First-principles data

Compound	Case	Functional	Remark	max. O displacement from ideal site [Å]
(111) superlattice composed of the perovskites CaTiO3 and CaHfO3	1 and 1 cation planes in turn, stress-free, space group P21/c	r²SCAN+rVV10	not checked against measurements	0.53
(111) superlattice composed of the perovskites SrZrO3 and BaZrO3	2 and 2 cation planes in turn, stress-free, space group P-1	r²SCAN+rVV10	not checked against measurements	0.43
Pb-alloyed BaTiO3 perovskite with 4 Pb on the Ba sublattice per 8 formula units	one quasi-random cell, stress-free, space group P42mc	r²SCAN+rVV10	not checked against measurements	0.06
perovskite SrZrO3 with 1 substitutional W_Zr and 1 V_Sr in 8 formula units	lowest arrangement found, stress-free, space group P1	r²SCAN+rVV10	not checked against measurements	0.51